Computed values

formula	space group	case	functional	remark	result
Cs3 P1	Fm-3m	at 2 GPa	r2SCAN+SOC	-	mean atomic volume 37.3 Å³ per atom
ordered MoS0.25Se1.75	P3m1	-2% biaxial strain in the (0001) plane	r2SCAN+D3(BJ)	-	ε⊥ (normal to the (0001) plane) 0.913 %
body-centered cubic Na	-	-	LDA+SOC	-	near-Fermi-level density of states (DOS, window half-width ≈ 0.2 eV) 0.447 states/eV per atom; average Fermi velocity 10.98 10⁵ m/s
Cd1 Mg1 Te3 Zn1	P3m1	-	DFT-r2SCAN	-	C13 26.91 GPa; C33 75.75 GPa; C44 13.68 GPa; Poisson's ratio νH in the Hill approximation 0.327; polycrystalline P-wave velocity 3.558 km s⁻¹; shear sound speed (polycrystalline) 1.803 km s⁻¹
ordered WS1.5Se0.5	Cm	-	SCAN	doubtful: it includes the strain energy of another functional's geometry	energy relative to the Pmn21 ordering 4.942 meV per atom
Co1 Pd3 Si4	Pm	-	DFT-r2SCAN	doubtful: it includes the strain energy of another functional's geometry	formation energy -0.48 eV/atom
chalcopyrite CdSiAs2	-	-	PET-OMat-S+D3(BJ) (machine-learned potential)	-	lowest zone-centre optic mode frequency (negative when imaginary) 40.52 cm-1
Bi2 Se3	-	nanosheet	PBEsol+D3(BJ)	-	ionization energy 5.79 eV
Li2TaAsO6	R3	-	DFT-r2SCAN	-	electron effective mass m* 0.73 mₑ
Be12 Co1	I4/mmm	-	PET-OMat-S (machine-learned potential)	-	mean atomic volume 8.0 Å³ per atom
N3 Ti2 Zr1	I4/mmm	+2% biaxial strain in the (001) plane	DFT-PBEsol	-	lowest zone-centre optic mode frequency (negative when imaginary) 186.7 cm-1
Nb1 Se8 Sn3	P-6m2	-	PBE+D3(BJ)	-	formation energy -0.29 eV/atom